{"compound": "monoclinic zirconia", "system": "lead-on-zirconium substitution, charge -1, spin 1/2, about C1 symmetry, nucleus: Zr with 7 O at 2.00 to 2.28 Å, 3.95 Å from the atom with the most spin", "method": "PBEsol on HSE06 geometries", "remark": "this charge is never the stable one; the isotropic part lacks core polarization", "⁹¹Zr anisotropic hyperfine coupling constant b (A∥ = a + 2b) [MHz]": -1.10}
{"compound": "HfZrO4", "space_group": "Pc", "system": "W on Hf's site next to a vacancy of O, polar orthorhombic phase, Hf and Zr in alternate (001) planes, charge 0, spin 1, on the O site with 2 Hf and 2 Zr at a mean 2.19 Å, about C1 symmetry, nucleus: Zr with 6 O at 2.04 to 2.36 Å, 3.3 Å from the atom with the most spin", "method": "HSE06", "remark": "hardly checked against measurements for such a metal; the isotropic part lacks core polarization", "⁹¹Zr anisotropic hyperfine coupling constant b (A∥ = a + 2b) [MHz]": 0.88}
{"compound": "AlN (aluminum nitride)", "system": "defect pair of a hafnium-on-aluminum substitution and a zirconium-on-aluminum substitution, charge +1, spin 1/2, about C1 symmetry, nucleus: Zr with 4 N at 2.04 to 2.10 Å, part of the defect and with the most spin", "method": "DD-PBE0 on HSE06 geometries", "remark": "hardly checked against measurements for such a metal; the orbital term is left out, and may be large; the isotropic part lacks core polarization", "⁹¹Zr anisotropic hyperfine coupling constant b (A∥ = a + 2b) [MHz]": -27.1}